First-principles data

Compound & Symmetry & System & Method & Remark & Result \\
\hline
Hf2Zr2C3N & R-3m & +1.6% biaxial strain in the (10-10) plane, other dimensions held & PBE & - & mean density of states in a window of roughly ±0.2 eV centred on EF 0.175 states/eV per atom; E_strain 11.26 meV atom⁻¹; mean in-plane stress σ∥ (positive = tensile) 8.761 GPa \\
Hf3Zr2CN4 & R3m & - & PBE & - & mean density of states in a window of roughly ±0.2 eV centred on EF 0.300 states/eV per atom \\
Heusler Rh2CuSn & Fm-3m & +1.2% biaxial strain in the (001) plane & r2SCAN & - & mean density of states in a window of roughly ±0.2 eV centred on EF 0.369 states/eV per atom; average vF 5.509 10⁵ m/s; E_strain 2.338 meV atom⁻¹; mean in-plane stress σ∥ (positive = tensile) 2.317 GPa \\
NbN & Fm-3m & - & PBEsol & - & mean density of states in a window of roughly ±0.2 eV centred on EF 0.435 states/eV per atom; average vF 8.961 10⁵ m/s \\
manganese telluride & P63/mmc & at 4 GPa & LDA & doubtful & mean density of states in a window of roughly ±0.2 eV centred on EF 0.392 states/eV per atom \\
ordered Nb0.5Ta0.5Si & Amm2 & - & r²SCAN+rVV10 & - & mean density of states in a window of roughly ±0.2 eV centred on EF 0.353 states/eV per atom; average vF 7.317 10⁵ m/s \\
VCr3B3C & Amm2 & -1.6% biaxial strain in the (001) plane & PBEsol & - & mean density of states in a window of roughly ±0.2 eV centred on EF 0.639 states/eV per atom; E_strain 9.113 meV atom⁻¹; mean in-plane stress σ∥ (positive = tensile) -10.91 GPa \\
Pd3In2Bi2 & C2/m & - & PBEsol & - & mean density of states in a window of roughly ±0.2 eV centred on EF 0.426 states/eV per atom \\
rhombohedral nickel carbide & - & - & PW91 & - & mean density of states in a window of roughly ±0.2 eV centred on EF 0.672 states/eV per atom \\
WRuIrCo & Pmmm & - & PBEsol & - & mean density of states in a window of roughly ±0.2 eV centred on EF 0.527 states/eV per atom; average vF 4.689 10⁵ m/s \\
Zr2VRu3Si3 & Amm2 & +2% biaxial strain in the (001) plane & PBEsol & - & mean density of states in a window of roughly ±0.2 eV centred on EF 0.656 states/eV per atom; spin polarisation near the Fermi level 20.97 %; maximum atom-resolved spin moment 0.882 Bohr magnetons; E_strain 12.31 meV atom⁻¹; mean in-plane stress σ∥ (positive = tensile) 6.666 GPa \\
TiWN2 & R-3m & - & PBEsol & - & mean density of states in a window of roughly ±0.2 eV centred on EF 0.520 states/eV per atom; average vF 6.094 10⁵ m/s \\
selenium & Pmma & +3% biaxial strain in the (001) plane, other dimensions held & r²SCAN+D4 & - & mean density of states in a window of roughly ±0.2 eV centred on EF 0.500 states/eV per atom; average vF 9.516 10⁵ m/s \\
TeMoO6 & Pmm2 & on the lattice of WMoO6 & PBEsol & doubtful & mean density of states in a window of roughly ±0.2 eV centred on EF 0.096 states/eV per atom \\
ordered PbGe0.5Sn0.5 & P3m1 & - & LDA & - & mean density of states in a window of roughly ±0.2 eV centred on EF 0.604 states/eV per atom; average vF 5.882 10⁵ m/s \\
Sb2AlP2As & I-4m2 & - & PBE & - & mean density of states in a window of roughly ±0.2 eV centred on EF 0.249 states/eV per atom \\
Ti4Al2CN & P-3m1 & -0.5% biaxial strain in the (0001) plane & r²SCAN+rVV10 & - & mean density of states in a window of roughly ±0.2 eV centred on EF 0.425 states/eV per atom \\
TaNiAl2 & I4/mmm & at 3 GPa & LDA & - & mean density of states in a window of roughly ±0.2 eV centred on EF 0.797 states/eV per atom; average vF 2.729 10⁵ m/s \\
Mn3IrAl3Sn & P-6m2 & - & LDA & - & mean density of states in a window of roughly ±0.2 eV centred on EF 0.709 states/eV per atom; spin polarisation near the Fermi level 9.15 %; maximum atom-resolved spin moment 1.782 Bohr magnetons \\
Li2Ag & P6/mmm & on the lattice of Li2Pt & PBE & - & mean density of states in a window of roughly ±0.2 eV centred on EF 0.331 states/eV per atom; average vF 7.622 10⁵ m/s \\
hafnium ditelluride & P-3m1 & - & WC & - & mean density of states in a window of roughly ±0.2 eV centred on EF 0.310 states/eV per atom; average vF 5.223 10⁵ m/s \\
Ti3Hf2C2N3 & I4/mmm & - & LAK & - & mean density of states in a window of roughly ±0.2 eV centred on EF 0.345 states/eV per atom \\
SrCaCu2O4 & P4/mmm & +0.5% biaxial strain in the (001) plane & PW91 & - & mean density of states in a window of roughly ±0.2 eV centred on EF 0.182 states/eV per atom \\
copper gallium sulfide & P3m1 & - & LDA & - & mean density of states in a window of roughly ±0.2 eV centred on EF 0.136 states/eV per atom \\